SiO2 on the {0001} faces of 4H-SiC (structural model 2), C atom (bonded to 1 C at 1.69 Å and 3 Si at 1.90 to 1.91 Å; 0.0 Å from the defect's centre; at the interface at the Si face (0001) of 4H-SiC) at a C dangling bond (backed by three Si, a C adatom over a second-layer C) (charge +1; at the interface at the Si face (0001) of 4H-SiC) in a stack by HSE06 (remark: one small model of the interface) => ground-state IAO charge of C -0.63 e